DFT results

* K2S2 in P-62m: r2SCAN and r2SCAN+rVV10 high-frequency dielectric constant 3.00, ionic part of the relative permittivity 2.19, refractive index n 1.73, birefringence 0.225, sub-gap reflectivity R 0.072, αe 11.4 Å³ per formula unit